When lithium tetrafluoroaluminate in Cccm (gap: HSE06, wavelength: 589, thickness: 500) is calculated with r2SCAN with independent particles and HSE06's gap, where absorption reaches 1 per μm, the absorption onset (α = 1 μm⁻¹) is 10.46 eV.

When Na₅LuW₄O₁₆ in C2/m is calculated with DFT (r2SCAN), the formation energy per atom is -2.43 eV/atom.